Calculated properties

Within PBEsol+SOC, a vanadium atom occupying a Si lattice site in reidite (ZrSiO4) [I41/a] (1 in 4) is found to have a net spin magnetisation per cell of 0.999 μB, a maximum site-projected spin moment of 0.884 μB and a largest magnitude of the atomic orbital moment μL of 0.002 μB. The (11-20) surface of RbK2I3 [P-3m1] (12.6 Å film) was studied in WC (remark: doubtful: it includes the strain energy of another functional's geometry), where its E_surf equals 0.19 J/m^2. Within DFT-r2SCAN, Sb substituting for Bi in Nb3Bi [Pm-3n] (1 in 8) is found to have an electronic density of states near the Fermi level (within about 0.4 eV) of 0.575 states/eV per atom. Within DFT-PBEsol, a Ba atom occupying a La lattice site in cubic InCu4La [F-43m] (1 in 4) is found to have a substitutional energy of 1.51 eV.